Simulation summary

cubic Rb₂NaBeF₆ (space group Fm3̄m)
functional: PET-MAD-S 1.6 (machine-learned potential)
bulk elastic modulus: 48 GPa

monoclinic Ba₃SrAu₄Sn₂ (space group C2)
functional: GGA-PBEsol
bulk elastic modulus: 50 GPa

LaYSc2Au4Al4 (space group C2/m)
functional: PET-OMAD-S (machine-learned potential)
bulk elastic modulus: 92 GPa

rhombohedral TlCoF₆ (space group R3̄)
functional: PET-OMat-S (machine-learned potential)
bulk elastic modulus: 24 GPa

orthorhombic GaBP₂ (space group Pmc2₁)
functional: PET-OMAD-S (machine-learned potential)
bulk elastic modulus: 113 GPa

tetragonal Sc₃Cu₂Zn (space group P4/mmm)
functional: HSE06
bulk elastic modulus: 84 GPa

PtPd6Au (space group Fm-3m)
functional: EAM (force field)
bulk elastic modulus: 184 GPa

tetragonal Ca₃Cu₂Ga (space group P4/mmm)
functional: HSE06
bulk elastic modulus: 35 GPa

trigonal MnTeF (space group P3m1)
functional: rVV10
remark: not the ground state
bulk elastic modulus: 35 GPa

tetragonal Al₂CO (aluminum monoxycarbide) (space group P4̄m2)
functional: r²SCAN
bulk elastic modulus: 165 GPa

monoclinic W₂VC₂Si (space group Cm)
functional: GGA-PBEsol
bulk elastic modulus: 234 GPa

cubic Ca₆PtO₈ (space group Fm3̄m)
functional: PET-OMat-S (machine-learned potential)
bulk elastic modulus: 104 GPa

tetragonal MgCu₂B₂ (space group I4/mmm)
functional: GGA-PBEsol
bulk elastic modulus: 155 GPa

cubic MnWV₄ (space group F4̄3m)
functional: GGA-PBEsol
bulk elastic modulus: 201 GPa

rhombohedral Ta₂Mo₃Ni (space group R3̄m)
functional: EAM (force field)
remark: doubtful: it relaxed to a cell whose proportions differ from the given one's by over 8%
bulk elastic modulus: 192 GPa

hexagonal RbCsY₂Se₄ (space group P6̄m2)
functional: GGA-PBEsol
bulk elastic modulus: 39 GPa

tetragonal BaPdSnSi₂ (space group I4mm)
functional: GGA-PBEsol
bulk elastic modulus: 81 GPa

MgHfAu2 (space group Fm-3m)
functional: r²SCAN
bulk elastic modulus: 136 GPa

trigonal SrLa (space group P3̄m1)
functional: HSE06
bulk elastic modulus: 18 GPa

trigonal Cu₄SSeTe₂ (space group P3m1)
functional: MACE-MPA-0 (machine-learned potential)
bulk elastic modulus: 55 GPa

tetragonal Sc₃MgGa₂ (space group P4/mmm)
functional: GGA-PBEsol
bulk elastic modulus: 70 GPa

orthorhombic Nb₂Cu₃ (space group Immm)
functional: GGA-PBEsol
bulk elastic modulus: 180 GPa

monoclinic CdIn₂GeSbAs₃ (space group Cm)
functional: PET-OMat-S+D3(BJ) (machine-learned potential)
bulk elastic modulus: 53 GPa

orthorhombic Na₂AgF₃ (space group Immm)
functional: PET-MAD-S 1.6 (machine-learned potential)
bulk elastic modulus: 56 GPa

orthorhombic Hg₆S₅Se (space group C222)
functional: PET-OMat-S+D3(BJ) (machine-learned potential)
bulk elastic modulus: 54 GPa

orthorhombic Sr₄OSe₃ (space group Pmmm)
functional: GGA-PBEsol
bulk elastic modulus: 51 GPa

Ti6CN5 (space group P-31m)
functional: PET-MAD-S 1.6 (machine-learned potential)
bulk elastic modulus: 256 GPa

orthorhombic Hf₂VN₃ (space group Immm)
functional: PET-OMat-S (machine-learned potential)
bulk elastic modulus: 249 GPa

monoclinic SrCa₃Au₄As₄ (space group C2/m)
functional: GGA-PBEsol
bulk elastic modulus: 67 GPa

rhombohedral Mg₂SnGeO₆ (space group R3)
functional: rigid-ion Morse (force field)
bulk elastic modulus: 165 GPa

cubic KNaTa₂O₆ (space group Fm3̄m)
functional: GGA-PBEsol
bulk elastic modulus: 206 GPa

rhombohedral Nb₂CuC (space group R3̄m)
functional: GGA-PBEsol
bulk elastic modulus: 189 GPa